1. AsTe3 [P4/mmm]: PBEsol density of states within about 0.2 eV of the Fermi energy 0.517 states/eV per atom, average band velocity magnitude at EF 12.84 10⁵ m/s
2. Ta2NiIrPt2Zn2 [C222], (001) biaxial strain, ε = -1.6%: r2SCAN density of states within about 0.2 eV of the Fermi energy 0.568 states/eV per atom, strain energy per atom 9.490 meV/atom, mean in-plane normal stress in the tension-positive convention -6.657 GPa
3. ZrAuIn2 [P4/mmm]: SCAN density of states within about 0.2 eV of the Fermi energy 0.390 states/eV per atom, average band velocity magnitude at EF 6.324 10⁵ m/s
4. Zr2CoNi [P21/m], at a pressure of 8 GPa: LDA density of states within about 0.2 eV of the Fermi energy 0.784 states/eV per atom
5. Mo2Ru3Ag2Rh [Amm2]: HSE06 density of states within about 0.2 eV of the Fermi energy 0.481 states/eV per atom
6. Ti2Co2Al [Immm]: HSE06 density of states within about 0.2 eV of the Fermi energy 0.381 states/eV per atom
7. W3Ge5As [C2]: HSE06 density of states within about 0.2 eV of the Fermi energy 0.263 states/eV per atom
8. HfPd2 [Fddd]: HSE12 density of states within about 0.2 eV of the Fermi energy 0.137 states/eV per atom